Simulation summary

Formula	Symmetry	Method	Average volume of barium atoms by Bader partitioning [Å3]	Average volume of gold atoms by Bader partitioning [Å3]	Average volume of gallium atoms by Bader partitioning [Å3]
rhombohedral BaAuGa$_{2}$	R$\bar{3}$m	r2SCAN	29.6	28.4	22.0